Er-Pd-Al compound ErPdAl (P$\bar{6}$2m) by r²SCAN → reflectance (450 nm) 46 %, reflectance (550 nm) 48 %, reflectance (633 nm) 50 %, reflectance (650 nm) 49 %